Simulation summary

## aqueous [Ti(C6H7O7)(OH)(H2O)3]²⁺ ion, octahedral, singlet, ligand bound by 1 alcohol O and 1 carboxyl O, protonated at carboxyl O ×3; ligand, in any protonation state: citrate
ωB97M-V/SMD//B3LYP-D4 with 12 explicit outer waters results
total IAO charge on the outer water molecules: 0.89 e

## [MoOF3(OH)(H2O)] species in an aqueous medium, singlet state, octahedral geometry
ωB97M-V/SMD//B3LYP-D4 with 12 explicit outer waters results
remark: a species often fell apart among outer waters
total IAO charge on the outer water molecules: 0.27 e

## [Zn(C2H3O2)(H2O)5]+ in water, octahedral, singlet, ligand bound by 1 carboxyl O; ligand, in any protonation state: acetate
ωB97M-V/SMD//B3LYP-D4 with 12 explicit outer waters results
total IAO charge on the outer water molecules: 0.23 e

## aqueous [Hg(NH3)5]²⁺, trigonal bipyramidal, singlet
ωB97M-V/SMD//B3LYP-D4 with 12 explicit outer waters results
total IAO charge on the outer water molecules: 0.22 e

## [SiO2(C2H5O2)(OH)]²⁻ dianion in the aqueous phase, tetrahedral, singlet, ligand bound by 1 alcohol O, protonated at alcohol O; ligand, in any protonation state: ethylene glycol
ωB97M-V/SMD//B3LYP-D4 with 12 explicit outer waters results
total IAO charge on the outer water molecules: -0.74 e

## aqueous [Ga(C2H6O7P2)(OH)(H2O)3], octahedral, singlet, ligand bound by 2 phosphoryl O, protonated at alcohol O and phosphoryl O ×2; ligand, in any protonation state: 1-hydroxyethane-1,1-diphosphonate
ωB97M-V/SMD//B3LYP-D4 with 12 explicit outer waters results
total IAO charge on the outer water molecules: 0.14 e

## [AlCl2(OH)(H2O)3] species in an aqueous medium, singlet state, octahedral geometry
ωB97M-V/SMD//B3LYP-D4 with 12 explicit outer waters results
total IAO charge on the outer water molecules: 0.13 e

## [B(C3H2O4)(OH)2]⁻ in aqueous solution, tetrahedral, singlet, ligand bound by 2 carboxyl O; ligand, in any protonation state: malonate
ωB97M-V/SMD//B3LYP-D4 with 12 explicit outer waters results
total IAO charge on the outer water molecules: -0.22 e

## aqueous [Ru(NH3)3(H2O)3]³⁺, octahedral, doublet
ωB97M-V/SMD//B3LYP-D4 with 12 explicit outer waters results
total IAO charge on the outer water molecules: 0.70 e

## [Ag(H2O)5]+ in water, TBP geometry, singlet
ωB97M-V/SMD//B3LYP-D4 with 12 explicit outer waters results
total IAO charge on the outer water molecules: 0.33 e

## [Zr(C2O4)(OH)3(H2O)]⁻ in aqueous solution, octahedral, singlet, ligand bound by 2 carboxyl O; ligand, in any protonation state: oxalate
ωB97M-V/SMD//B3LYP-D4 with 12 explicit outer waters results
total IAO charge on the outer water molecules: -0.19 e

## [Sb(C6H4O2)(OH)(H2O)] species in an aqueous medium, seesaw, singlet, ligand bound by 2 phenolic O; ligand, in any protonation state: catecholate
ωB97M-V/SMD//B3LYP-D4 with 12 explicit outer waters results
total IAO charge on the outer water molecules: -0.08 e

## [Ga(C3H2O4)(H2O)4]+ in water, octahedral, singlet, ligand bound by 2 carboxyl O; ligand, in any protonation state: malonate
ωB97M-V/SMD//B3LYP-D4 with 12 explicit outer waters results
total IAO charge on the outer water molecules: 0.47 e

## aqueous [Pt(NH3)(H2O)3]²⁺ ion, SP-4 geometry, singlet spin state
ωB97M-V/SMD//B3LYP-D4 with 12 explicit outer waters results
total IAO charge on the outer water molecules: 0.58 e

## aqueous [Zr(NH2O)(OH)(H2O)5]²⁺ ion, dodecahedral, singlet, ligand bound by 1 O on N and 1 amine N; ligand, in any protonation state: hydroxylamine
ωB97M-V/SMD//B3LYP-D4 with 12 explicit outer waters results
total IAO charge on the outer water molecules: 0.53 e

## aqueous [In(H2PO2)(H2O)5]²⁺ ion, octahedral, singlet, ligand bound by 1 O; ligand, in any protonation state: hypophosphite
ωB97M-V/SMD//B3LYP-D4 with 12 explicit outer waters results
total IAO charge on the outer water molecules: 0.65 e